DFT results

Task: estimate the DFT (r2SCAN) result for a (001) slab of Ba₂Pd₅In₄ (Fmmm, #69) (terminated by Ba over 2 In).
Answer: workfunction 3.55 eV

Task: estimate the DFT (r2SCAN) result for a (0001) slab of Ti₅Si₂C₃ MAX phase (terminated by Si over Ti and C).
Answer: workfunction 5.03 eV

Task: estimate the r2SCAN+U result for the (021) surface of SrNiRuO6 (C2) (ending in O over Ni).
Answer: workfunction 5.22 eV

Task: estimate the DFT (r2SCAN) result for a (001) slab of DyB₂C₂ (P4/mbm, #127) (terminated by Dy over B₂C₂).
Answer: workfunction 3.73 eV

Task: estimate the DFT (r2SCAN) result for a (101̄0) slab of LaPt₂B (P6₂22, #180) (terminated by a half-occupied layer of LaB over 2 Pt).
Answer: workfunction 3.58 eV

Task: estimate the DFT (r2SCAN) result for a (010) slab of Fe₂B₇ (Pbam, #55) (terminated by B over FeB, B and B).
Answer: workfunction 5.39 eV

Task: estimate the DFT (r2SCAN) result for a (001) slab of Sr₂Ir₂GaGe (P4mm, #99) (terminated by Sr over Ge).
Answer: workfunction 2.30 eV

Q: What does DFT (r2SCAN) give for the (10-10) surface of Sr3Au2 (R-3) (ending in Sr2Au over Au)?
A: The workfunction is 2.68 eV.

Q: What does DFT (r2SCAN) give for a (112̄0) slab of V₃Cr₃Ga₂ (R32, #155) (terminated by 2 V over 2 Ga)?
A: The workfunction is 3.78 eV.

Q: What does DFT (r2SCAN) give for a (111) slab of YNi₄In (F4̄3m, #216) (terminated by In over Ni)?
A: The workfunction is 4.46 eV.

Task: estimate the DFT (r2SCAN) result for a (107) slab of Ce₃Rh₄Si₄ (Immm, #71) (terminated by Rh over Rh and Si).
Answer: workfunction 3.67 eV

Q: What does DFT (r2SCAN) give for a (111) slab of Co₁₃Ga₃ (Amm2, #38) (terminated by Co₇Ga over Co₆Ga₂)?
A: The workfunction is 4.97 eV.

Task: estimate the DFT (r2SCAN) result for a (0001) slab of Pt₂ZrAl (P6₃/mmc, #194) (terminated by Pt over Al).
Answer: workfunction 4.55 eV

Task: estimate the DFT (r2SCAN) result for a (100) slab of Nb₄CrSi₃ (I4/mcm, #140) (terminated by Nb over Si).
Answer: workfunction 4.40 eV

Q: What does r2SCAN+rVV10 give for a (011̄2) slab of ordered Hg₀.₈Zn₀.₂Te (R3m, #160) (terminated by Hg over Te, Hg, Te and Zn)?
A: The workfunction is 4.04 eV.

Q: What does DFT (r2SCAN) give for a (0001) slab of HoCuIn (P6̄2m, #189) (terminated by Ho₃Cu over Cu₂In₃)?
A: The workfunction is 3.21 eV.

Q: What does DFT (r2SCAN) give for a (001) slab of ScTi₅N₄ (C2/m, #12) (terminated by a half-occupied layer of Ti over Ti and N)?
A: The workfunction is 3.22 eV.

Task: estimate the r2SCAN+rVV10 result for the (001) surface of LaPdSb2 (P4/nmm) (ending in half a plane of Sb over La).
Answer: workfunction 4.77 eV

Q: What does DFT (r2SCAN) give for the (10-11) surface of ErSi2 (P6/mmm) (ending in Si over Er)?
A: The workfunction is 4.13 eV.

Task: estimate the DFT (r2SCAN) result for a (0001) slab of PuNi₅ (P6/mmm, #191) (terminated by 3 Ni over PuNi₂).
Answer: workfunction 4.73 eV

Task: estimate the r2SCAN+rVV10 result for a (011̄2) slab of MgMnIn₄Se₈ (R3m, #160) (terminated by a half-occupied layer of Mg over Se).
Answer: workfunction 4.94 eV

Q: What does DFT (r2SCAN) give for a (100) slab of La₆Mg₂₃Sb (Fm3̄m, #225) (terminated by 4 Mg over La)?
A: The workfunction is 3.49 eV.

Task: estimate the DFT (r2SCAN) result for a (101̄1) slab of Ba₂IrO₆ (P6₃mc, #186) (terminated by Ba over O).
Answer: workfunction 4.05 eV

Task: estimate the DFT (r2SCAN) result for a (0001) slab of D019 Co₃Pt (terminated by Co₃Pt over Co₃Pt).
Answer: workfunction 4.91 eV

Task: estimate the DFT (r2SCAN) result for a (011) slab of Mg₅ZrPd₆ (Immm, #71) (terminated by Pd over Mg, Pd, Mg, Pd and Zr).
Answer: workfunction 4.00 eV

Q: What does DFT (r2SCAN) give for a (110) slab of Ba₂InIrO₆ (Fm3̄m, #225) (terminated by 2 O over Ba₂InIrO₂)?
A: The workfunction is 4.78 eV.

Q: What does DFT (r2SCAN) give for the (210) surface of cubic LaTiO3 (Pm-3m) (ending in TiO (out of TiO2) over LaO)?
A: The workfunction is 2.76 eV.

Q: What does DFT (r2SCAN) give for a (100) slab of YRh₄ZnIn₂ (P4/mmm, #123) (terminated by Rh₂ZnIn over YRh₂In)?
A: The workfunction is 4.49 eV.

Q: What does DFT (r2SCAN) give for a (001) slab of La₃Co₂Ga₃ (C2/m, #12) (terminated by a half-occupied layer of Ga over La)?
A: The workfunction is 3.00 eV.

Task: estimate the DFT (r2SCAN) result for the (101) surface of BaCa3Zn2 (P4mm) (ending in Zn over Zn and BaCa).
Answer: workfunction 3.12 eV

Q: What does DFT (r2SCAN) give for a (101̄0) slab of MgCr₆P₄ (P6̄m2, #187) (terminated by Cr over 2 P)?
A: The workfunction is 4.48 eV.

Q: What does DFT (r2SCAN) give for a (111) slab of CuZnCr₄Se₈ (F4̄3m, #216) (terminated by a half-occupied layer of Cr over Zn)?
A: The workfunction is 4.93 eV.